DFT results

We ran a mean-field microkinetic model on RPBE//rev-vdW-DF2 (worse than guessing on published processes) on thermal ALD of Mo on Mo(321) using sequential pulses of Cp2MoH2, O3 and H2 (doses: 10 Pa for 2 s then 100 Pa for 10 s then 100 Pa for 10 s, with 5 s purges) (remark: this model missed its lab check; every site acts as a step edge in the model; the precursor already loosens a ligand as it lands; the model has no sink for the precursor's carbon, so any that stays limits growth; saturation is unsure, as dense layers rebuild the surface; etching; that may be false, as this functional puts deposition too far uphill; etching may be this functional's error) and found that its net Mo growth per cycle at 400 °C is -1.9 atoms/nm².
We ran a mean-field microkinetic model on RPBE//rev-vdW-DF2 (worse than guessing on published processes) on thermal ALD of MoSi2 on Si-terminated tetragonal MoSi2(112) from MoCl5, then Si2H6 (doses: 10 Pa for 2 s then 100 Pa for 10 s, with 5 s purges) (remark: this model missed its lab check; some by-products' volatility is assumed; saturation is unsure, as dense layers rebuild the surface; etching; that may be false, as this functional puts deposition too far uphill; the amount may depend on the film's assumed reach) and found that its net Mo growth per cycle at 200 °C is -4.6 atoms/nm², its net Si growth per cycle at 200 °C is -9.1 atoms/nm², its net Mo growth per cycle at 300 °C is -5.0 atoms/nm², its net Si growth per cycle at 300 °C is -10 atoms/nm², its net Mo growth per cycle at 400 °C is -5.0 atoms/nm² and its net Si growth per cycle at 400 °C is -10 atoms/nm².
We ran a mean-field microkinetic model on optB88-vdW//rev-vdW-DF2 (worse than guessing on published processes) on thermal ALD, film: Mo3Si, starting surface: Mo3Si(110), Si-terminated, pulse sequence: MoF6, SiH2Cl2 (doses: 10 Pa for 2 s then 100 Pa for 10 s, with 5 s purges) (remark: this model missed its lab check; some by-products' volatility is assumed; saturation is unsure, as dense layers rebuild the surface; self-limited growth, off the film's composition) and found that its net Mo growth per cycle at 100 °C is 1.7 atoms/nm² and its net Si growth per cycle at 100 °C is 3.4 atoms/nm².